Computed values

## tetragonal W4CrFePtCu in P4/nmm
r2SCAN results
remark: the magnetic order is undecided
largest atomic magnetic moment: 3.07 μB
magnetisation μ_0M: 0.00 T
spin polarization ratio at the Fermi energy (absolute value): 0.00 %
E(lowest non-FM order) − E(FM): -181 meV per magnetic atom

## cubic InP in F-43m
AFQMC on cohesion (against r²SCAN+rVV10) results
AFQMC correction to E_coh: -0.07 eV/atom

## Hf2SnW2Se10 in P312, no spin
r²SCAN+rVV10 results
formation energy from the elements: -0.91 eV/atom

## cubic Y4RuCd in F-43m
r²SCAN+DMFT at 600 K with a fixed double counting, paramagnetic results
DMFT gap in the paramagnetic phase: 0.0 eV
effective mass enhancement from dynamical mean-field theory: 1.00
electronic specific heat coefficient γ per formula unit from dynamical mean-field theory: 9.8 mJ/(mol K²)
largest equal-time local moment along one axis in DMFT: 1.41 μB
largest long-lived local moment along one axis in paramagnetic DMFT: 0.00 μB

## Zr2TaN3 in P63/mmc
r2SCAN results
crystal density: 9.76 g/cm³
decomposition energy (negative if stable): 89 meV atom⁻¹
crystal binding energy relative to isolated atoms: 7.28 eV/atom
density of states at the Fermi energy: 0.20 per eV per atom

## orthorhombic Zr3CoZn in Cmc21
r2SCAN results
remark: the magnetic order is undecided
magnetization M: 0.00 μB/atom

## YSbS3 in Pnma, no spin
r²SCAN+rVV10 results
theoretical band gap E_g: 1.03 eV

## SrCaAu2As2 in Pnnm
r2SCAN results
magnetization M: 0.00 μB/atom

## monoclinic Bi2IrO5 in C2/c
r²SCAN+rVV10 results
remark: the magnetic order is undecided
magnetization M: 0.00 μB/atom

## orthorhombic YB in Cmcm
r2SCAN results
crystal density: 4.52 g/cm³
crystal binding energy relative to isolated atoms: 5.59 eV/atom
density of states at the Fermi energy: 0.464 per eV per atom

## orthorhombic BaV2Sb2 in Pmm2
r2SCAN results
formation energy from the elements: -0.51 eV/atom

## Ti2SnO6 in P-421m
r²SCAN+rVV10 results
average volume per atom: 10.9 Å3/atom

## tetragonal NaCu2VO4 in I-42m
r²SCAN+U+rVV10 results
bulk elastic modulus: 94 GPa

## cubic BaSrHfTiO6 in F-43m
HSEsol results
theoretical E_g^dir: 4.08 eV
theoretical band-gap energy (incl. SOC): 4.05 eV
crystal density: 7.06 g/cm³
decomposition energy (negative if stable): 30 meV atom⁻¹

## GaBN2 in P21
r2SCAN results
theoretical E_g^dir: 3.56 eV

## cubic BiRhO3 in Fd-3m
r2SCAN results
average volume per atom: 13.1 Å3/atom